Simulation summary

compound; space group; method; ΔE_mix vs. F4̄3m GaSb and F4̄3m GaBi [meV atom⁻¹]
tetragonal Ga₂BiSb; P4̄m2; PET-MAD-S 1.6 (machine-learned potential); 9.340